First-principles data

Ga3In3Se2Te4 (Cm) / r²SCAN+D3(BJ) / ΔH_f -0.48 eV/atom